First-principles data

Within r²SCAN+U with independent particles and HSE06's gap, at 589 nm, MoYO₃ [Pnma, no. 62] (gap: HSE06, wavelength: 589, thickness: 500) is found to have a refractive index n at 589 nm (below the direct band gap) of 2.35 and a birefringence Δn at 589 nm for a photon energy below the direct gap of 0.105.

Within the study of a defect (r²SCAN, against HSE06's band edges), calcium on the gallium site in Ga₂SiS [I-42d, no. 122] is found to have an E_form (mid-gap Fermi level, growth conditions favoring the defect) of 3.34 eV.

Within r2SCAN, Zn₃Cu₆Li [P2₁/m, no. 11] is found to have a ΔH_f of -0.08 eV/atom.

InPtLi₄ [P6/mmm, no. 191] was studied in r2SCAN, where its ΔH_f equals -0.46 eV/atom.

Sn₂ZrO₆ [P-31m, no. 162] was studied in r2SCAN, where its ΔH_f equals -2.39 eV/atom.

A (001) slab of Al₂Ta₃Si₄ [C2, no. 5] was studied in r2SCAN, where its surface energy per unit area equals 2.22 J m-2.

Within r2SCAN, the (21-30) surface of ScZrSn [P63/mmc] is found to have a surface energy per unit area of 1.34 J m-2.

Within HSE06 with spin-orbit coupling where it matters, over all directions, calcite-type GaBO₃ [R-3c, no. 167] is found to have a conduction-band effective mass of 0.59 m_0.

Ni₄La₃P₄ [Immm, no. 71] was studied in r²SCAN+rVV10, where its density equals 6.83 g/cc, its energy relative to competing phases equals 28 meV atom⁻¹, its cohesive energy equals 5.42 eV/atom and its DOS at E_F equals 0.44 per eV per atom.

AlN was studied in r2SCAN, where its density equals 3.27 g/cc, its energy relative to competing phases equals -1623 meV atom⁻¹ and its cohesive energy equals 5.82 eV/atom. When AlN (P63mc) is measured, the density is 3.26 g/cm³ (point group 6mm) and the cohesive energy is 267 kcal/mol.

Within r2SCAN, a (111) slab of Ag₃MgLi [P4/mmm, no. 123] is found to have a WF of 3.83 eV.

Within G0W0 from r²SCAN, chalcopyrite CdGeP₂ is found to have a calculated E_g^G₀W₀ of 1.57 eV. In the lab, it shows a band gap of 1.8 eV (chalcopyrite, 298 K).

HfTe₃ [P2₁/m, no. 11] was studied in r²SCAN+D4, where its modulus of rigidity equals 18 GPa and its modulus of elasticity equals 44 GPa.

Within r2SCAN, AuLa₄Si₅O₁₈ [P1, no. 1] is found to have a ΔH_f of -2.94 eV/atom.

A (0001) slab of Fe₃Y [P6₃/mmc, no. 194] was studied in r2SCAN, where its adsorption energy E_ads of O at the r2SCAN level equals -1.881 eV.

Within HSE06, Nb₄Ti₃Ba₈O₂₄ [P3m1, no. 156] (remark: or more) is found to have a HSE06 conduction-band effective mass in the heavy-mass direction of 50 m_0.